Computed values

crystal, symmetry, system, functional, result
ZnSe, -, "neutral Zn_i, 32-atom simulation cell, Se-rich chemical potentials", PET-OMat-S (machine-learned potential), E_form 4.04 eV
tetragonal WGeSi(110) surface, I4mm, 13.9 Å thick film, optB86b-vdW, calculated band gap Eg 0.00 eV